At the DFT (r2SCAN) level, ordered CdS0.375Se0.625 (#160) shows a frequency of the lowest Γ-point optical mode (negative values denote imaginary frequencies) of 17.48 cm^-1, a lattice thermal conductivity (κxx + κyy + κzz)/3 at room temperature of 5.950 W/(m K), a lattice thermal conductivity κ⊥ (normal to c) at room temperature of 6.136 W/(m K), a c-axis κ_lat at room temperature of 5.577 W/(m K) and a Tr(κL)/3 at room temperature with zero isotopic mass variance of 6.086 W/(m K). According to DFT (r2SCAN), Ti6Nb2VZn3 (Cmmm) has a frequency of the lowest Γ-point optical mode (negative values denote imaginary frequencies) of 35.96 cm^-1. At the DFT-PBEsol level, TaPt2 (#63) (+1.5% strain applied along the [100] axis) shows a frequency of the lowest Γ-point optical mode (negative values denote imaginary frequencies) of 58.49 cm^-1. According to revPBE0, BeHgCdTe3 (#44) (with the lattice vectors of BeHgZnTe3) has a frequency of the lowest Γ-point optical mode (negative values denote imaginary frequencies) of 21.95 cm^-1. At the DFT (r2SCAN) level, K2SbO3F (#107) shows a frequency of the lowest Γ-point optical mode (negative values denote imaginary frequencies) of 132.7 cm^-1, a ⟨ε∞⟩ of 2.995, a directionally averaged long-wavelength refractive index of 1.730 and a ne − no of -0.135. According to hybrid DFT (HSE06), AgBiF4 (#141) ((001) in-plane biaxial strain of +1.6%) has a frequency of the lowest Γ-point optical mode (negative values denote imaginary frequencies) of -63.47 cm^-1. At the DFT (r2SCAN) level, rocksalt hafnium carbide (#225) ([110] axis strained by +1.5%, remaining dimensions unchanged) shows a frequency of the lowest Γ-point optical mode (negative values denote imaginary frequencies) of 395.1 cm^-1, an electron-phonon coupling constant λ of 0.204 and an electronic MFP λe (T = 300 K) of 21.88 nm. At the GFN1-xTB (tight binding) level, W2MoS6 (#8) ((001) in-plane biaxial strain of +2.4%) (remark: doubtful: it relaxed to a cell whose proportions differ from the given one's by over 8%) shows a frequency of the lowest Γ-point optical mode (negative values denote imaginary frequencies) of 91.79 cm^-1. According to DFT (r2SCAN), tin disulfide (SnS2) (#58) (with the lattice vectors of PbS2) has a frequency of the lowest Γ-point optical mode (negative values denote imaginary frequencies) of -129.4 cm^-1. According to DFT-PBEsol, dinickel germanide (Ni2Ge) (#194) ((11-20) in-plane biaxial strain of +0.5%) has a frequency of the lowest Γ-point optical mode (negative values denote imaginary frequencies) of 95.05 cm^-1. According to DFT (r2SCAN), TaRh2Al (#123) has a frequency of the lowest Γ-point optical mode (negative values denote imaginary frequencies) of 132.1 cm^-1. At the LDA+U level, rubidium orthovanadate (Rb3VO4) (#121) shows a frequency of the lowest Γ-point optical mode (negative values denote imaginary frequencies) of 25.46 cm^-1, a ⟨ε∞⟩ of 2.829, a directionally averaged long-wavelength refractive index of 1.682 and a ne − no of 0.002. According to DFT (r2SCAN), Bi2ScInO (#123) has a frequency of the lowest Γ-point optical mode (negative values denote imaginary frequencies) of -42.82 cm^-1. According to SevenNet-l3i5 (machine-learned potential), ordered MgS0.8Se0.2 (#160) has a frequency of the lowest Γ-point optical mode (negative values denote imaginary frequencies) of 42.10 cm^-1. According to DFT-PBEsol, Ta2Ti3Ir (R-3m) has a frequency of the lowest Γ-point optical mode (negative values denote imaginary frequencies) of 90.73 cm^-1. At the DFT (r2SCAN) level, rhenium diboride (ReB2) (#166) ((10-10) in-plane biaxial strain of -0.8%) shows a frequency of the lowest Γ-point optical mode (negative values denote imaginary frequencies) of 90.19 cm^-1. According to DFT-PBEsol, B19 TiPd (Pmma) (+3.38% shear strain between [001] and [100]) has a frequency of the lowest Γ-point optical mode (negative values denote imaginary frequencies) of 78.53 cm^-1. According to PET-OMAD-S (machine-learned potential), MoGe (#129) has a frequency of the lowest Γ-point optical mode (negative values denote imaginary frequencies) of 160.6 cm^-1. According to DFT (r2SCAN), full-Heusler TiNi2Sn has a frequency of the lowest Γ-point optical mode (negative values denote imaginary frequencies) of 113.6 cm^-1. At the DFT (r2SCAN) level, Y2AlSi2 (Immm) (+0.5% biaxial strain in the (001) plane) shows a frequency of the lowest Γ-point optical mode (negative values denote imaginary frequencies) of 140.9 cm^-1. At the PET-OMat-S (machine-learned potential) level, AuCu2Zn (#123) shows a frequency of the lowest Γ-point optical mode (negative values denote imaginary frequencies) of 94.39 cm^-1. At the GFN1-xTB (tight binding) level, Pb4SSe2Te (P2/m) shows a frequency of the lowest Γ-point optical mode (negative values denote imaginary frequencies) of -74.52 cm^-1. According to hybrid DFT (HSE06), MnFe3 (#221) has a frequency of the lowest Γ-point optical mode (negative values denote imaginary frequencies) of 192.7 cm^-1. According to MACE-MPA-0 (machine-learned potential), In4Al2N3P3 (C222) has a frequency of the lowest Γ-point optical mode (negative values denote imaginary frequencies) of 66.23 cm^-1. At the DFT (r2SCAN) level, ordered Cs0.25Rb0.5K0.25H (#123) ((001) in-plane biaxial strain of -3%) shows a frequency of the lowest Γ-point optical mode (negative values denote imaginary frequencies) of 33.21 cm^-1. At the MACE-MPA-0 (machine-learned potential) level, C54 titanium disilicide (#70) ((001) in-plane biaxial strain of -1.2%) shows a frequency of the lowest Γ-point optical mode (negative values denote imaginary frequencies) of 183.7 cm^-1. According to hybrid DFT (HSE06), Pb6ZnSTe6 (#160) (remark: doubtful: the cells may differ in a second way, such as a distortion that only some of them made, so their differences needn't come from the stated change) has a frequency of the lowest Γ-point optical mode (negative values denote imaginary frequencies) of -29.52 cm^-1. According to rigid-ion Morse (force field), Ca3ZnO4 (#139) has a frequency of the lowest Γ-point optical mode (negative values denote imaginary frequencies) of -146.2 cm^-1. According to DFT-PBEsol, Mg3Cd3S5Se (#156) has a frequency of the lowest Γ-point optical mode (negative values denote imaginary frequencies) of 29.30 cm^-1, a ⟨ε∞⟩ of 5.196, a lattice thermal conductivity (κxx + κyy + κzz)/3 at room temperature of 8.629 W/(m K), a lattice thermal conductivity κ⊥ (normal to c) at room temperature of 10.70 W/(m K), a Tr(κL)/3 at room temperature with zero isotopic mass variance of 8.960 W/(m K) and a directionally averaged long-wavelength refractive index of 2.279. At the PET-MAD-S 1.6 (machine-learned potential) level, ScZr4Mg (#65) shows a frequency of the lowest Γ-point optical mode (negative values denote imaginary frequencies) of 77.98 cm^-1. At the PET-MAD-S 1.6 (machine-learned potential) level, YZrNb2Ge2 (#99) shows a frequency of the lowest Γ-point optical mode (negative values denote imaginary frequencies) of 114.9 cm^-1. According to PET-OMAD-S (machine-learned potential), PtAgZn2 (#225) has a frequency of the lowest Γ-point optical mode (negative values denote imaginary frequencies) of 106.4 cm^-1.